Simulation summary

Within DFT-PBEsol, Mn₂PI in R-3m is found to have a calculated E_gap of 0.36 eV.

LiH2N in I-4 was studied in PBE+D3, where its calculated E_gap equals 3.55 eV.

Within HSE03, GaB3N2P2 in Pmm2 is found to have a calculated E_gap of 1.00 eV.

Within DFT-PBEsol, WPO₅ in P4/nmm is found to have a calculated E_gap of 0.00 eV.